Calculated properties

LaAlF6 [Fm-3m], -2% uniaxial strain along [110]
functional: r²SCAN
volume: 17.7 Å³/atom